clean cubic TaN(100) in a distorted geometry, Cl atom (bonded to Si, and to Ta of the surface; one of 2 alike) of intact adsorbed SiH2Cl2, adsorbed at a surface density of 0.65 × 10¹⁴ per cm² by r2SCAN+rVV10 (remark: the thin slab distorts; the surface is metastable, as it has a lower form; at best metastable, as a reacted form is lower) => Cl–Si bond length 2.36 Å, d(Cl–Ta_surf) 2.57 Å, Δz above the uppermost heavy atom of the adsorbate-free surface 2.0 Å